{"formula": "CuInP2S6-type monolayer of CuBiP2S6 at the transition state of uniform reversal with its dipole opposite to the polar form's", "case": "dipole pointing up, out-of-plane field D/ε0, positive pointing up, clamped ions", "xc": "r2SCAN+rVV10", "remark": "not checked against measurements", "energy relative to its polar form at -2 V/nm [meV per 10-atom cell]": 173.50, "energy relative to its polar form at -1 V/nm [meV per 10-atom cell]": 180.00, "energy relative to its polar form at -0.4 V/nm [meV per 10-atom cell]": 183.97, "energy relative to its polar form at 0 V/nm [meV per 10-atom cell]": 186.65, "energy relative to its polar form at 0.4 V/nm [meV per 10-atom cell]": 189.35, "energy relative to its polar form at 1 V/nm [meV per 10-atom cell]": 193.45}